First-principles data

Task: estimate the LDA result for the (100) surface of ZnYAsO (P4/nmm) (4.0 Å film) (remark: doubtful: it includes the strain energy of another functional's geometry).
Answer: surface energy per unit area 1.0 J/m²

Task: estimate the LDA result for the (110) surface of TaC (F-43m) (10.2 Å film) (remark: doubtful: it includes the strain energy of another functional's geometry).
Answer: surface energy per unit area 2.6 J/m²
Experimentally, TaC (phase not stated) has a mean surface energy of 1.29 J/m² (1373 K).

Q: What does MACE-MPA-0 (machine-learned potential) give for the (110) surface of MoSi2-type ZnTi2 (I4/mmm) (8.5 Å film)?
A: The surface energy per unit area is 1.6 J/m².

Task: estimate the PBEsol result for the (001) surface of B1 sodium hydride (12.0 Å film).
Answer: surface energy per unit area 0.2 J/m²

Q: What does LDA give for the (11-20) surface of SnPbTe2 (R-3m) (6.7 Å film)?
A: The surface energy per unit area is 0.6 J/m².

Task: estimate the MACE-MPA-0 (machine-learned potential) result for the (110) surface of R-Nb2O5 (C2/m) (7.3 Å film).
Answer: surface energy per unit area 0.6 J/m²

Task: estimate the PBE+U result for the (110) surface of ordered Hf0.5Ti0.5O2 (C2/m) (7.2 Å film) (remark: doubtful: it includes the strain energy of another functional's geometry).
Answer: surface energy per unit area 0.7 J/m²

Task: estimate the PET-OMat-S (machine-learned potential) result for the (100) surface of Pb4HgPt (I422) (15.1 Å film).
Answer: surface energy per unit area 0.3 J/m²

Q: What does PET-MAD-S 1.6 (machine-learned potential) give for the (100) surface of ordered In0.8Ga0.2P0.4As0.6 (Imm2) (6.4 Å film)?
A: The surface energy per unit area is 0.7 J/m².

Task: estimate the PW91 result for the (100) surface of ordered PtGe0.5Si0.5 (Pmn21) (5.4 Å film) (remark: doubtful: it includes the strain energy of another functional's geometry).
Answer: surface energy per unit area 1.3 J/m²

Q: What does PBE give for the (111) surface of L12 Fe3Ni (Pm-3m) (4.1 Å film)?
A: The surface energy per unit area is 2.1 J/m².

Q: What does SevenNet-l3i5 (machine-learned potential) give for the (11-20) surface of Be3MgO4 (P3m1) (5.7 Å film)?
A: The surface energy per unit area is 0.6 J/m².

Q: What does r2SCAN give for the (110) surface of Ni3In2Bi2 (C2/m) (11.9 Å film) (remark: doubtful: it includes the strain energy of another functional's geometry)?
A: The surface energy per unit area is 0.9 J/m².

Task: estimate the PW91 result for the (110) surface of Fe3Si (Fm-3m) (7.9 Å film) (remark: doubtful: it includes the strain energy of another functional's geometry).
Answer: surface energy per unit area 2.2 J/m²

Task: estimate the SevenNet-l3i5 (machine-learned potential) result for the (010) surface of AlBa2As (Amm2) (7.6 Å film).
Answer: surface energy per unit area 0.4 J/m²

Q: What does PBE+D3(BJ) give for the (001) surface of SrSi2 (strontium disilicide) (P4332) (6.6 Å film) (remark: doubtful: it includes the strain energy of another functional's geometry)?
A: The surface energy per unit area is 1.1 J/m².